DFT results

Q: What does r2SCAN give for an O atom (bonded to 1 Ga and 3 Zn; 2.79 Å from the defect) at an O vacancy with one H 2.2 Å away (charge -1; as H on metal; the missing O was bonded to 2 Ga and 1 Zn; the metals nearest to the vacant site are Ga at 1.6 Å, Ga at 1.6 Å, Zn at 2.1 Å, Ga at 3.2 Å and Zn at 3.4 Å) in amorphous InGaZnO4 quenched at 3 K/ps (remark: not checked against measurements; a learned potential made the glass; metals trap two of the electrons, and in HSE06 such forms are almost never as stable as charge +1; without the cell's charged background, about 0.2 eV higher per unit of positive charge; with the core hole its sign may differ)?
A: The initial-state O 1s core-level shift (CLS) from the mean O binding energy in the defect-free film is 0.14 eV and the O 1s BE shift (initial state only, same atom, defective minus pristine) is -0.16 eV.

Task: estimate the rev-vdW-DF2 result for a 3-atom Bi cluster on the bare GaAs(110) surface (most stable structure located, not reacted with the substrate) (remark: the same calculation in r2SCAN+rVV10 missed its lab check).
Answer: per-atom dissociation energy of the supported cluster into isolated adatoms 0.44 eV, detachment energy of one atom to an isolated adatom 0.74 eV and average energy per atom needed to remove all atoms of the cluster from the surface to vacuum as free atoms 2.49 eV

Q: What does HSE06 give for hafnium on the indium site near the interface of a-HfO2 on a-In2O3 (1.2 Å into the amorphous In2O3 from interface 1, at a site bonded to 5 O, Fermi level at the VBM of amorphous In2O3, against hcp Hf and tetragonal In) (remark: one site in one model; a hybrid's energy for a metal is a doubtful reference; not checked against measurements)?
A: The formation energy of the defect with charge q = +1 is -7.88 eV.

Q: What does r2SCAN ΔSCF on HSE06 geometries give for a Si atom (bonded to 4 O at 1.59 to 1.62 Å; 3.5 Å from the defect's centre; 1.7 Å into the amorphous SiO2 from the SiO2/Hf0.5Zr0.5O2 interface nearest the channel's lower face) at an O vacancy (charge +2; 0.9 Å into the amorphous Hf0.5Zr0.5O2 from the SiO2/Hf0.5Zr0.5O2 interface nearest the channel's lower face) in a stack of (001) silicon with Hf0.5Zr0.5O2 over an interlayer of SiO2 (remark: atoms' shifts narrowly missed their lab check; one small model of the interface; includes a wider rearrangement of the stack; atoms move off their sites; the frozen core made Si's shifts 12% too large in test molecules; includes this model's interface dipole)?
A: The Si 2p binding energy minus its mean over interior atoms of the silicon without the defect is 3.74 eV.

Task: estimate the HSE06 result for the yttrium-yttrium pair (Y_La–Y_La) in hexagonal lanthana (P-3m1) (charge -1, spin 1/2, about C1 symmetry, nucleus: La with 7 O at 2.31 to 2.74 Å, 3.97 Å from the atom with the most spin) (remark: the defect's images may have set the spin's place; the isotropic part lacks core polarization).
Answer: smallest-magnitude principal value of the HFC tensor A(¹³⁹La) 14.9 MHz, ¹³⁹La A-tensor principal component (intermediate in magnitude) 15.1 MHz and eigenvalue of the ¹³⁹La hyperfine interaction tensor with the largest absolute value 16.1 MHz

Task: estimate the DD-PBE0 on HSE06 geometries result for osmium at the aluminum position in AlN (aluminum nitride) (charge -1, spin 1, about C3v symmetry, nucleus: Al with 4 N at 1.88 to 1.90 Å, 5.42 Å from the atom with the most spin, mean of 3 alike).
Answer: ²⁷Al C_Q 2.13 MHz and net unpaired spin inside the atomic Voronoi polyhedron 0.002 electrons

Task: estimate the RPBE result for N segregated to the Σ3(110) twist grain boundary of bcc W (0.85 nm² per solute atom) (remark: only its sign in r2SCAN was checked against measurements).
Answer: Δ(2γ_int) per solute atom in the Rice-Wang model, solute at its most stable site on either fracture surface (negative = embrittling) -1.79 eV

Task: estimate the r2SCAN+rVV10 result for the etch step (*N)2(*NH)Hf(NH2) + HF(g) → (*N)2(*NH)HfF + NH3(g) (HF replacing NH2; Hf in place of the reacting Si atom; the site also has a dative bond to *NH) on β-Si3N4(0001) (NH2: 6.0 nm⁻², NH: 6.0 nm⁻²) (cell area 1.50 nm²) (remark: not checked against measurements; a proton is already shared or passed in the adsorbed state).
Answer: adsorption energy ΔE_ads of the unreacted species (more negative = more strongly bound) -1.13 eV

Q: What does rev-vdW-DF2 give for Ru(tmm)(CO)3 adsorbed on Al-terminated RuAl(100) precovered with 16.1 H per nm² (1.61 nm² cell, tmm: trimethylenemethane)?
A: The d(Ru_ads–Al_surf), shortest is 2.98 Å, the d(C_ads–Al_surf), shortest is 2.02 Å, the d(O_ads–Al_surf), shortest is 1.95 Å, the longest ruthenium-carbon bond length in the adsorbate is 2.33 Å, the largest C-C bond length inside the adsorbate is 1.49 Å and the longest carbon-oxygen bond length in the adsorbate is 1.20 Å.

Q: What does r2SCAN+rVV10 give for initially clean rutile SnO2(110) with 0.8 adsorbed HF molecules per nm² (1.29 nm² supercell) (remark: from a provisional projection; sensitive to the slab's thickness)?
A: The average H–O ICOHP of added H bonded to 1 O is -9.20 eV and the avg. H-O bond order from ICOBI, added H on 1 O is 0.75.

Q: What does r2SCAN give for an O atom (bonded to 4 Zn; 3.97 Å from the defect) at interstitial H (charge -1; as a hydroxyl; nearest metals Zn at 2.4 Å, Zn at 2.7 Å, Zn at 2.7 Å, In at 2.8 Å and In at 2.9 Å) in a-In-Zn-O (cation ratio In:Zn = 1:3) (remark: such values missed their lab check; a learned potential made the glass; it may ionize in a larger cell; metals trap two of the electrons, and in HSE06 such forms are almost never as stable as charge +1; includes a lasting rearrangement of the glass)?
A: The oxygen-17 quadrupolar coupling C_Q is -1.53 MHz and the EFG asymmetry parameter η is 0.27.

Q: What does rev-vdW-DF2 give for the reaction Si2H6* → SiH3SiH2* + H* on Co/Si-terminated CoSi(100) precovered with 0.6 iPr-dad per nm² (1.56 nm² cell, iPr-dad: 1,4-diisopropyl-1,4-diazabutadiene) (remark: this method missed its lab check on clean surfaces' barriers; the clean surface's value is doubtful; the clean surface's cell may differ in width)?
A: The E_TS(covered) − E_TS(clean), both relative to the gas phase is -0.09 eV.

Q: What does PBEsol give for a single iridium adatom at an A-type step, with its square microfacet, on Pt(111) (remark: functionals disagree on its spin)?
A: The closest Pt contact distance at the base of the step is 2.53 Å, the atoms-in-molecules (Bader) charge at the step foot is 0.11 e and the magnitude of the Hirshfeld spin moment at the step's foot is 0.00 μ_B.

Task: estimate the HSE06 on r2SCAN+rVV10 geometries result for wurtzite-type GaN with beryllium substituted on 25% and silicon on 25% of the cation sites (fully relaxed Ga24Be12Si12N48 supercell, one special quasi-random structure) (remark: this method missed its lab check).
Answer: theoretical band gap (counting any defect levels) 4.08 eV

Task: estimate the r2SCAN+rVV10//rev-vdW-DF2 result for H/Mo3Si(110) (adatom, Si-terminated surface, preadsorbed Cl at 4.4 nm⁻²) (supercell area of 1.35 nm²) (remark: the same calculation in rev-vdW-DF2 missed its lab check on clean surfaces).
Answer: ΔE_f (vs. H2(g)) -0.25 eV and adsorption energy difference from the bare surface (positive if weaker) -0.10 eV

Q: What does rev-vdW-DF2 give for the reaction Rh(CH2CHCH2)(CO)2* → Rh(CH2CHCH2)(CO)* + CO* on Si-terminated MnP-type RhSi(011) (axes b < a < c) precovered with 20.2 Rh per nm² (supercell area of 1.58 nm²) (remark: this method missed its lab check on clean surfaces' barriers; the surface itself rearranges)?
A: The E_TS − E(gas-phase reactant) is -4.40 eV.